When NbCo2Pb [#225] is calculated with DFT (r2SCAN), the electronic density of states near the Fermi level (within about 0.2 eV) is 0.427 states/eV per atom, the average Fermi velocity is 2.899 10⁵ m/s, the degree of spin polarisation around EF is 93.92 % and the maximum site-projected spin moment is 1.446 Bohr magnetons.
We ran DFT-PBEsol on FePt6Ni [#123] ((001) in-plane biaxial strain of -2%) and found that its electronic density of states near the Fermi level (within about 0.2 eV) is 1.127 states/eV per atom, its maximum site-projected spin moment is 3.093 Bohr magnetons, its strain energy Es is 13.17 meV/atom and its average of the two in-plane principal stresses (tension taken as positive) is -7.720 GPa.